First-principles data

Within r2SCAN+U+rVV10, Rb4Cr3Cl10 [I4/mmm] is found to have an E$_f$ of -1.8 eV per atom. Within r²SCAN, LaMnRuGe$_2$ [P4/nmm] is found to have an E$_f$ of -0.7 eV per atom.